Calculated properties

According to PET-OMAD-S (machine-learned potential), HgAlInSe4 (C2) has an energy relative to the composition-weighted average of HgIn2Se4 and HgAl2Se4 in their I-4 forms of 0.655 meV/atom.